Computed values

[PET-OMat-S (machine-learned potential)] VRu4Ge3 (space group #139): lowest optical-branch frequency at the BZ center (negative for an imaginary mode) = 105.8 1/cm